DFT results

Compound & Symmetry & Method & Average distance between Cr and its 12 nearest neighbours [Å] \\
\hline
Ti$_2$W$_2$CrMoCo$_{10}$ & Imm2, No. 44 & DFT (PBEsol) & 2.537 \\